Experiment gives unstrained GaSe (phase not stated) a refractive index of 2.6 (mid-infrared). At the HSE06+D3 level, beta-gallium monoselenide (+1% uniaxial strain along [0001]) shows an onset of strong absorption (10 per μm) of 3.640 eV, a reflectance at 589 nm of 21.60 %, a refractive index at 589 nm of 2.737, an extinction coefficient at 589 nm of 0.011, a refractive index at 193 nm of 2.031 and an extinction coefficient at 193 nm of 2.085. At the r²SCAN0 level, BaAg2SiS3Se in P1 shows an onset of strong absorption (10 per μm) of 4.465 eV, a reflectance at 589 nm of 15.98 %, a refractive index at 589 nm of 2.332, an extinction coefficient at 589 nm of 0.000, a refractive index at 193 nm of 2.548 and an extinction coefficient at 193 nm of 1.326. At the revTPSS level, CsSnBr3 in P4/mbm shows an onset of strong absorption (10 per μm) of 2.029 eV, a reflectance at 589 nm of 22.70 %, a refractive index at 589 nm of 2.694, an extinction coefficient at 589 nm of 0.544, a refractive index at 193 nm of 1.652 and an extinction coefficient at 193 nm of 0.511. At the revM11 level, Pb₂HfCaO₆ in F4̄3m shows an onset of strong absorption (10 per μm) of 10.56 eV, a reflectance at 589 nm of 8.058 %, a refractive index at 589 nm of 1.793, an extinction coefficient at 589 nm of 0.000, a refractive index at 193 nm of 1.929 and an extinction coefficient at 193 nm of 0.000. According to DFT-HSE06, MoPb₃O₆ in C2/m has an onset of strong absorption (10 per μm) of 3.079 eV, a reflectance at 589 nm of 21.27 %, a refractive index at 589 nm of 2.712, an extinction coefficient at 589 nm of 0.003, a refractive index at 193 nm of 1.951 and an extinction coefficient at 193 nm of 1.367. Measurements on unstrained CaZrO3 (orthorhombic perovskite, Pnma) find a refractive index of 2.06 (at 589 nm, greatest principal value). According to DFT-r2SCAN, orthorhombic perovskite calcium zirconium trioxide (+0.8% uniaxial strain along [010]) has an onset of strong absorption (10 per μm) of 4.921 eV, a reflectance at 589 nm of 12.78 %, a refractive index at 589 nm of 2.113, an extinction coefficient at 589 nm of 0.000, a refractive index at 193 nm of 2.534 and an extinction coefficient at 193 nm of 1.296. According to HLE16, PtZrS₃Se in Pm has an onset of strong absorption (10 per μm) of 1.468 eV, a reflectance at 589 nm of 42.21 %, a refractive index at 589 nm of 3.887, an extinction coefficient at 589 nm of 1.738, a refractive index at 193 nm of 1.404 and an extinction coefficient at 193 nm of 1.290. At the DFT-PBEsol level, NaCoRhF6 in P312 shows an onset of strong absorption (10 per μm) of 5.314 eV, a reflectance at 589 nm of 6.660 %, a refractive index at 589 nm of 1.658, an extinction coefficient at 589 nm of 0.201, a refractive index at 193 nm of 1.869 and an extinction coefficient at 193 nm of 0.914. Measurements on LiLuF4 (I41/a) find a refractive index of 1.46 (single crystal, at 1000 nm, in the basal plane). At the DD-r²SCANH level, lutetium lithium fluoride in I4₁/a shows an onset of strong absorption (10 per μm) of 13.94 eV, a reflectance at 589 nm of 2.818 %, a refractive index at 589 nm of 1.403, an extinction coefficient at 589 nm of 0.000, a refractive index at 193 nm of 1.440 and an extinction coefficient at 193 nm of 0.000. At the DFT-HSE06 level, ordered Mg₂Sn₀.₅Si₀.₅O₄ in P3m1 shows an onset of strong absorption (10 per μm) of 5.602 eV, a reflectance at 589 nm of 6.452 %, a refractive index at 589 nm of 1.681, an extinction coefficient at 589 nm of 0.000, a refractive index at 193 nm of 1.937 and an extinction coefficient at 193 nm of 0.342. According to HLE17, ZrSrTeO₆ in P312 (at 3 GPa) has an onset of strong absorption (10 per μm) of 4.451 eV, a reflectance at 589 nm of 9.530 %, a refractive index at 589 nm of 1.893, an extinction coefficient at 589 nm of 0.000, a refractive index at 193 nm of 2.061 and an extinction coefficient at 193 nm of 0.524. According to DSH, MgAsP in C222 (+2.25% shear strain between [001] and [010]) has an onset of strong absorption (10 per μm) of 2.745 eV, a reflectance at 589 nm of 29.62 %, a refractive index at 589 nm of 3.388, an extinction coefficient at 589 nm of 0.057, a refractive index at 193 nm of 1.912 and an extinction coefficient at 193 nm of 2.420.